DFT results

Within DFT-r2SCAN, Hf2V3Mn in R-3m is found to have a saturation magnetic polarisation Js of 0.20 T and a Fermi-level spin polarization of -66 %.
Within r2SCAN+U shifted to the HSE06 gap, rhombohedral RaNi3V2O8(OH)2 in R-3m, No. 166 is found to have a RI (long-wavelength limit) of 2.01, an electronic part of the relative permittivity (εel) of 4.03, a real part of the complex refractive index at 589 nm of 2.06, a birefringence in the long-wavelength limit of 0.046, a birefringence value (Δn) at λ = 589 nm of 0.043 and an Abbe no. of 25.
Within DFT-r2SCAN, SmYb4O(BO3)3 in Cm is found to have a V/N of 12.7 A^3/atom.
LaPd2Al8 in C2/m was studied in DFT-r2SCAN, where its imaginary dielectric function ε2 (interband only) at 3 eV equals 18 and its imaginary dielectric function ε2 (interband only) at 5 eV equals 7.0.